Computed values

RPBE//rev-vdW-DF2 run on CH₂CHC* → CHCHC* + H* step on a θ-CuAl₂(101) slab with mixed Al/Cu termination (remark: the surface itself rearranges) finished: forward barrier Ea,fwd, referenced to the adsorbed reactant = 1.29 eV
optB88-vdW//rev-vdW-DF2 run on reaction Ru(cymene)(tmm)* → Ru(cymene)* + tmm* on Ru(0001) precovered with 1.9 tmm per nm², 1.59 nm² cell, cymene: p-cymene, tmm: trimethylenemethane (remark: the same calculation in rev-vdW-DF2 missed its lab check on clean surfaces' barriers; only an estimate, as no saddle converged) finished: forward barrier Ea,fwd, referenced to the adsorbed reactant = 1.90 eV, apparent activation barrier, referenced to the gas-phase reactant = 0.61 eV